Q: What does PBEsol+DMFT give for Se substituting for Te (next to 3 Cr and 1 Mn) in Cr3Mn3Te8 in R-3m (1 in 16)?
A: The maximum dynamically screened moment of a d shell in the paramagnetic state is 4.215 μ_B and the maximum short-time (τ = 0) d-shell moment is 4.277 μ_B.

Task: estimate the r2SCAN result for the (11-20) surface of Ag3Al4 in R-3m (4.4 Å film) (remark: doubtful: the cells may differ in a second way, such as a distortion that only some of them made, so their differences needn't come from the stated change).
Answer: N(E) within ~0.2 eV of E_F 0.210 states/eV per atom

Task: estimate the LDA result for a neutral Ru-on-Sn antisite in Ru2GeSn in P4/mmm (32-atom cell, from the pure elements) (remark: doubtful: it includes the strain energy of another functional's geometry).
Answer: formation energy 1.73 eV

Task: estimate the PBEsol+SOC result for Oᵢ[0] in MnO₆Y₂Zn in C2/m (cell size N_atoms = 40).
Answer: net spin magnetization integrated over the cell 14 μ_B, maximum local spin moment 2.688 μ_B and largest single-atom μ_orb (magnitude) 0.021 μ_B

Q: What does r2SCAN+SOC give for the Ge₂Nb₂Ta(100) surface in P4/mbm (6.8 Å thick) (remark: doubtful: it includes the strain energy of another functional's geometry)?
A: The γ_surf is 2.29 J m⁻².

Task: estimate the HSE06 result for the Cu₄S₄Zr(001) surface in I4̄2m (21.4 Å thick).
Answer: mean NN distance 2.347 Å, z_max − z_min of the slab's atomic positions 19.00 Å and minimum atomic pair distance r_min 2.267 Å

Task: estimate the HSE06 result for the Ga₃NP₂(010) surface in Imm2 (21.9 Å thick).
Answer: ionization energy 5.72 eV

Q: What does HSE06 give for the O₄RhSb(110) surface in I4₁md (11.6 Å thick) (remark: doubtful: it includes the strain energy of another functional's geometry)?
A: The γ_surf is 1.53 J m⁻².